DFT results

Within r²SCAN molecular dynamics, a recoiling N atom in BN (hexagonal BN structure, bonded to 3 B, 192-atom cell at 0 K, at r2SCAN+rVV10's lattice, kicked along [0 -1 1 0.32], 63° from pointing at a bonded neighbour, on a line that passes 1.2 Å from the B atom 2.6 Å ahead) is found to have a maximum PKA displacement at a recoil energy of 11.9 eV of 1.24 Å, a maximum PKA displacement at a recoil energy of 14.3 eV of 1.45 Å, a maximum PKA displacement at a recoil energy of 17.2 eV of 1.70 Å, a maximum PKA displacement at a recoil energy of 20.6 eV of 2.00 Å, a maximum PKA displacement at a recoil energy of 22.6 eV of 2.28 Å and a maximum PKA displacement at a recoil energy of 24.8 eV of 4.14 Å. Within r²SCAN molecular dynamics, a recoiling Al atom in aluminum arsenide (AlAs) [F$\bar{4}$3m] (PKA bonded to 4 As, 144-atom supercell, 0 K, recoil along [0.34 0.92 -1], 49° from the direction to a bonded neighbor, impact parameter 1.0 Å relative to the Al atom 3.9 Å ahead) is found to have a maximum PKA displacement at a recoil energy of 6.91 eV of 2.82 Å, a maximum PKA displacement at a recoil energy of 8.29 eV of 3.27 Å, a maximum PKA displacement at a recoil energy of 9.09 eV of 3.67 Å and a maximum PKA displacement at a recoil energy of 9.95 eV of 5.08 Å. A recoiling In atom in indium phosphide (InP) [F$\bar{4}$3m] (4 P nearest neighbours, 144-atom supercell at 0 K, initial velocity ~3° from [$\bar{1}$$\bar{1}$$\bar{1}$] and 68° from the vector to one of those neighbours, aimed to miss the P atom 4.4 Å ahead by 2.2 Å) was studied in r²SCAN molecular dynamics, where its maximum PKA displacement at a recoil energy of 6.91 eV equals 2.74 Å, its maximum PKA displacement at a recoil energy of 8.29 eV equals 3.14 Å and its maximum PKA displacement at a recoil energy of 11.9 eV equals 5.37 Å. Within r²SCAN molecular dynamics, a recoiling Al atom in aluminum fluoride (AlF$_{3}$) (α-AlF$_{3}$, 6 F neighbours, 176-atom supercell at 0 K, PKA direction [-0.73 1 -0.27 0.68], 43° from the closest bond direction, impact parameter 0.8 Å with the F atom 3.6 Å ahead) is found to have a maximum PKA displacement at a recoil energy of 11.9 eV of 1.35 Å, a maximum PKA displacement at a recoil energy of 14.3 eV of 1.76 Å, a maximum PKA displacement at a recoil energy of 17.2 eV of 2.03 Å, a maximum PKA displacement at a recoil energy of 20.6 eV of 2.33 Å, a maximum PKA displacement at a recoil energy of 24.8 eV of 3.22 Å and a maximum PKA displacement at a recoil energy of 27.1 eV of 3.46 Å. A recoiling Ga atom in gallium antimonide (GaSb) [F$\bar{4}$3m] (4 Sb nearest neighbours, 144-atom supercell at 0 K, initial velocity ~3° from [100] and 53° from the vector to one of those neighbours, aimed to miss the Sb atom 4.7 Å ahead by 2.0 Å) was studied in r²SCAN molecular dynamics, where its maximum PKA displacement at a recoil energy of 6.91 eV equals 3.09 Å, its maximum PKA displacement at a recoil energy of 8.29 eV equals 3.54 Å, its maximum PKA displacement at a recoil energy of 9.95 eV equals 3.93 Å, its maximum PKA displacement at a recoil energy of 11.9 eV equals 4.28 Å, its maximum PKA displacement at a recoil energy of 13.1 eV equals 5.19 Å and its maximum PKA displacement at a recoil energy of 14.3 eV equals 6.49 Å.